| Crystal | Symmetry | System | Functional | δ$_{IS}$ (Ir, rel. to Ir metal) [mm/s] |
|---|---|---|---|---|
| BaZrIr | P4/nmm, #129 | 193Ir nuclear gamma resonance (NGR) spectrum | DFT-r2SCAN | 2.58 |
| RbFeIrAs$_{2}$ | I$\bar{4}$m2, #119 | 193Ir nuclear gamma resonance (NGR) spectrum | DFT-r2SCAN | -0.20 |